First-principles data

Compound	System	Functional	Remark	Fermi contact hyperfine coupling a_iso of ¹⁷O [MHz]	A_dip(¹⁷O) (A∥ = A_iso + 2A_dip) [MHz]	¹⁷O NQCC [MHz]	Voronoi atomic spin population ρ [electrons]
α-quartz silicon(IV) oxide	nearest-neighbor P_Si–N_O pair, charge -1, spin 1/2, about C1 symmetry, nucleus: O with 1 Si at 1.60 Å and 1 P at 1.79 Å, 1.79 Å from the atom with the most spin	PBEsol on HSE06 geometries	this charge is never the stable one	-110	-29.8	-5.07	0.190